Simulation summary

crystal & symmetry & theory & net magnetic moment [μB per atom] \\
\hline
ThTl3 & Pm-3m & r²SCAN & 0.00 \\